[r²SCAN] monoclinic Rb₂Au₂I₅Cl (space group Cm, No. 8): mean distance from I to its nearest neighbour = 2.658 Å, mean distance from Cl to its nearest neighbour = 2.329 Å